Calculations on rock-salt SrO (space group Fm-3m) with PET-OMat-S (machine-learned potential) yield a longitudinal sound velocity v<sub>l</sub> (polycrystalline) of 5.673 km s⁻¹, a polycrystalline transverse sound velocity of 3.364 km s⁻¹ and a Debye temperature Θ<sub>D</sub> from the average sound velocity of 426.3 K. Experiment gives it a longitudinal speed of sound of 5.77 km/s (rock salt, polycrystal), a transverse speed of sound of 3.43 km/s (300 K, Hill average of single-crystal elastic constants) and a Debye temperature of 446 K (rock salt, calorimetric, from very high temperature heat capacity).
Calculations on Ti4O5 (space group I4/m) with SevenNet-0 (machine-learned potential) yield an atomic volume of 10 A^3/atom.
With PBEsol, we obtain for Sn<sub>2</sub>Au<sub>3</sub>Co<sub>3</sub> (space group Pm) an E<sub>form</sub> of 0.1 eV/atom.
Calculations on Fe<sub>2</sub>MgSr<sub>3</sub>O<sub>9</sub> (space group P-3m1) with SOGGA11 (remark: doubtful) yield a conduction-band effective mass of 2.64 m₀.
With r2SCAN, we obtain for CeAgCd2 (space group Pm-3m) a total magnetic moment per atom of 0.4 μB/atom.
With TM, we obtain for CdSc2O4 (space group P-42m) an orientationally averaged effective hole mass (harmonic average) of 1.969 m₀.
With TASK, we obtain for Be<sub>3</sub>MgGe<sub>4</sub>P<sub>8</sub> (space group C2) (-2.25% equibiaxial strain in (001), other strain components zero) a calculated E<sub>g</sub> of 1.4 eV.
Calculations on BiAuRb<sub>2</sub>Cs<sub>3</sub>Sb (space group R3m) with r2SCAN (remark: doubtful) yield an orientationally averaged effective hole mass (harmonic average) of 1.027 m₀.
With PBEsol, we obtain for Al<sub>2</sub>Cd<sub>2</sub>SiGeO<sub>8</sub>F<sub>2</sub> (space group C2) an atomic volume of 11 A^3/atom.
With r2SCAN, we obtain for YbH<sub>4</sub>N<sub>2</sub> (space group I4<sub>1</sub>/amd) a conduction-band effective mass of 0.42 m₀.
Calculations on CdAg<sub>2</sub>SiSe<sub>2</sub>Te<sub>2</sub> (space group Pc) with TM (remark: doubtful: it includes the strain energy of another functional's geometry) yield an energy relative to the Fmm2 ordering of -7.992 meV per atom.
With PBEsol, we obtain for Sb<sub>2</sub>S<sub>3</sub> (space group R-3c) (lattice parameters set to Sb<sub>2</sub>Se<sub>3</sub> values) an orientationally averaged effective hole mass (harmonic average) of 0.182 m₀.